Simulation summary

GaAs(110) with every top-layer Ga capped by one OH group and every top-layer As capped by one H, recoil ejection of H from the surface, kick along the outward normal to the H atom, which has 1 H-O bond to the surface and is outermost, 1.35 nm² cell at 0 K / r2SCAN molecular dynamics (remark: not checked against measurements; a weaker kick sends it skimming sideways, and might free it in the end; from the kinematics of one elastic head-on hit from behind, so not a sputtering threshold) / minimum He ion energy to give the threshold recoil 9.38 eV / minimum Ne ion energy to give the threshold recoil 33.3 eV / minimum Ar ion energy to give the threshold recoil 62.8 eV / minimum Kr ion energy to give the threshold recoil 128 eV / minimum Xe ion energy to give the threshold recoil 199 eV / minimum electron energy to give the threshold recoil 2.76 keV
initially bare Cu(111), then modified (added H: 27.3 per nm²), recoil ejection of H from the surface, kick along the outward normal to the H atom, which has 3 H-Cu bonds to the surface and is outermost, 0.66 nm² cell at 0 K / r2SCAN molecular dynamics (remark: this method missed its lab check on differences between elements' cohesive energies; may be off, as the trajectory didn't conserve energy well; from the kinematics of one elastic head-on hit from behind, so not a sputtering threshold) / minimum He ion energy to give the threshold recoil 4.14 eV / minimum Ne ion energy to give the threshold recoil 14.7 eV / minimum Ar ion energy to give the threshold recoil 27.7 eV / minimum Kr ion energy to give the threshold recoil 56.6 eV / minimum Xe ion energy to give the threshold recoil 88.0 eV / minimum electron energy to give the threshold recoil 1.22 keV
Si(111), with one H on each top Si atom, then modified (added H: 5.2 per nm²), recoil ejection of H from the surface, kick along the outward normal to the H atom, which has 1 H-Si bond to the surface and is outermost, 1.15 nm² cell at 0 K / r2SCAN molecular dynamics (remark: this method missed its lab check on differences between elements' cohesive energies; from the kinematics of one elastic head-on hit from behind, so not a sputtering threshold) / minimum He ion energy to give the threshold recoil 6.50 eV / minimum Ne ion energy to give the threshold recoil 23.1 eV / minimum Ar ion energy to give the threshold recoil 43.5 eV / minimum Kr ion energy to give the threshold recoil 88.9 eV / minimum Xe ion energy to give the threshold recoil 138 eV / minimum electron energy to give the threshold recoil 1.92 keV
fluorinated α-Al2O3(0001), with 15.3 bridging F per nm², then modified (O replaced by 2 F: 0.7 per nm²), recoil ejection of F from the surface, kick along the outward normal to the F atom, which has 1 F-Al bond to the surface and is outermost, 1.37 nm² cell at 0 K / r2SCAN molecular dynamics (remark: not checked against measurements; from the kinematics of one elastic head-on hit from behind, so not a sputtering threshold) / minimum He ion energy to give the threshold recoil 14.2 eV / minimum Ne ion energy to give the threshold recoil 8.17 eV / minimum Ar ion energy to give the threshold recoil 9.34 eV / minimum Kr ion energy to give the threshold recoil 13.5 eV / minimum Xe ion energy to give the threshold recoil 18.5 eV / minimum electron energy to give the threshold recoil 66.4 keV
F-modified MgO(100) (O → 2 F, 0.7 per nm²), initially bare, recoil ejection of F from the surface, kick along the outward normal to the F atom, which has 5 F-Mg bonds to the surface and lies 1.86 Å below the highest atom, 1.41 nm² cell at 0 K / r2SCAN molecular dynamics (remark: not checked against measurements; a weaker kick sends it skimming sideways, and might free it in the end; from the kinematics of one elastic head-on hit from behind, so not a sputtering threshold) / minimum He ion energy to give the threshold recoil 25.5 eV / minimum Ne ion energy to give the threshold recoil 14.7 eV / minimum Ar ion energy to give the threshold recoil 16.8 eV / minimum Kr ion energy to give the threshold recoil 24.3 eV / minimum Xe ion energy to give the threshold recoil 33.1 eV / minimum electron energy to give the threshold recoil 114 keV
rearranged form of amorphous InGaZnO4 with OH, then modified (OH replaced by F: 1.7 per nm²), recoil ejection of F from the surface, kick along the outward normal to the F atom, which has 1 F-In bond to the surface and lies 0.55 Å below the highest atom, 1.16 nm² cell at 0 K / r2SCAN molecular dynamics (remark: not checked against measurements; the fragment may still share charge with the slab where its flight was stopped; a learned potential made the glass; from the kinematics of one elastic head-on hit from behind, so not a sputtering threshold) / minimum He ion energy to give the threshold recoil 9.96 eV / minimum Ne ion energy to give the threshold recoil 5.73 eV / minimum Ar ion energy to give the threshold recoil 6.55 eV / minimum Kr ion energy to give the threshold recoil 9.50 eV / minimum Xe ion energy to give the threshold recoil 13.0 eV / minimum electron energy to give the threshold recoil 47.4 keV
initially bare Mo(100), then modified (added F: 2.5 per nm²), recoil ejection of Mo from the surface, kick along the outward normal to the Mo atom, which has 9 Mo-Mo and 1 Mo-F bonds to the surface and lies 1.70 Å below the highest atom, 0.79 nm² cell at 0 K / r2SCAN molecular dynamics (remark: this method missed its lab check on differences between elements' cohesive energies; it probably has to squeeze past another atom; from the kinematics of one elastic head-on hit from behind, so not a sputtering threshold) / minimum He ion energy to give the threshold recoil 46.2 eV / minimum Ne ion energy to give the threshold recoil 12.4 eV / minimum Ar ion energy to give the threshold recoil 8.55 eV / minimum Kr ion energy to give the threshold recoil 7.13 eV / minimum Xe ion energy to give the threshold recoil 7.28 eV / minimum electron energy to give the threshold recoil 250 keV
hydroxylated monoclinic HfO2(-111) with 2.3 terminal OH and 2.3 bridging OH per nm², recoil ejection of H from the surface, kick along the outward normal to the H atom, which has 1 H-O bond to the surface and is outermost, 1.31 nm² cell at 0 K / r2SCAN molecular dynamics (remark: not checked against measurements; from the kinematics of one elastic head-on hit from behind, so not a sputtering threshold) / minimum He ion energy to give the threshold recoil 8.93 eV / minimum Ne ion energy to give the threshold recoil 31.7 eV / minimum Ar ion energy to give the threshold recoil 59.8 eV / minimum Kr ion energy to give the threshold recoil 122 eV / minimum Xe ion energy to give the threshold recoil 190 eV / minimum electron energy to give the threshold recoil 2.63 keV
surface obtained by adding 10.6 H atoms per nm² to bare W(110), recoil ejection of W from the surface, kick along the outward normal to the W atom, which has 10 W-W and 3 W-H bonds to the surface and lies 1.06 Å below the highest atom, 0.85 nm² cell at 0 K / r2SCAN molecular dynamics (remark: this method missed its lab check on differences between elements' cohesive energies; the free atom's calculated spin isn't the real one's; it probably has to squeeze past another atom; from the kinematics of one elastic head-on hit from behind, so not a sputtering threshold) / minimum He ion energy to give the threshold recoil 133 eV / minimum Ne ion energy to give the threshold recoil 31.2 eV / minimum Ar ion energy to give the threshold recoil 19.0 eV / minimum Kr ion energy to give the threshold recoil 12.9 eV / minimum Xe ion energy to give the threshold recoil 11.4 eV / minimum electron energy to give the threshold recoil 591 keV
single free layer of graphene, recoil ejection of C from the surface, kick along the outward normal to the C atom, which has 3 C-C bonds to the surface and is outermost, 3.91 nm² cell at 0 K / r2SCAN molecular dynamics (remark: this method missed its lab check on differences between elements' cohesive energies; from the kinematics of one elastic head-on hit from behind, so not a sputtering threshold) / minimum He ion energy to give the threshold recoil 27.7 eV / minimum Ne ion energy to give the threshold recoil 22.2 eV / minimum Ar ion energy to give the threshold recoil 29.2 eV / minimum Kr ion energy to give the threshold recoil 47.4 eV / minimum Xe ion energy to give the threshold recoil 67.6 eV / minimum electron energy to give the threshold recoil 103 keV
fluorinated rutile GeO2(110), with 5.6 terminal F and 5.6 bridging F per nm², recoil ejection of O from the surface, kick along the outward normal to the O atom, which has 3 O-Ge bonds to the surface and lies 1.85 Å below the highest atom, 1.07 nm² cell at 0 K / r2SCAN molecular dynamics (remark: not checked against measurements; from the kinematics of one elastic head-on hit from behind, so not a sputtering threshold) / minimum He ion energy to give the threshold recoil 17.1 eV / minimum Ne ion energy to give the threshold recoil 11.1 eV / minimum Ar ion energy to give the threshold recoil 13.4 eV / minimum Kr ion energy to give the threshold recoil 20.4 eV / minimum Xe ion energy to give the threshold recoil 28.3 eV / minimum electron energy to give the threshold recoil 74.5 keV
rearranged form of bare β-Ga2O3(010), recoil ejection of Ga from the surface, kick 50° from the outward normal at a random open azimuth to the Ga atom, which has 4 Ga-O bonds to the surface and lies 0.29 Å below the highest atom, 1.37 nm² cell at 0 K / r2SCAN molecular dynamics (remark: not checked against measurements; it probably has to squeeze past another atom; a weaker kick sends it skimming sideways, and might free it in the end; from the kinematics of one elastic head-on hit from behind, so not a sputtering threshold) / minimum He ion energy to give the threshold recoil 98.6 eV / minimum Ne ion energy to give the threshold recoil 29.1 eV / minimum Ar ion energy to give the threshold recoil 21.9 eV / minimum Kr ion energy to give the threshold recoil 20.4 eV / minimum Xe ion energy to give the threshold recoil 22.3 eV / minimum electron energy to give the threshold recoil 448 keV